BaPb4TeS4 (Imm2) by r2SCAN → me* 0.39 m_0
Ge₃S₂I₂ (C2/m), two-dimensional crystal, 2-layer slab by LDA → me* 0.14 m_0
Na₂PtS₂ (Immm) by PBEsol (remark: doubtful) → me* 0.39 m_0
WSTe (R3m), two-dimensional crystal, 1 ML by r2SCAN+D3(BJ) → me* 0.43 m_0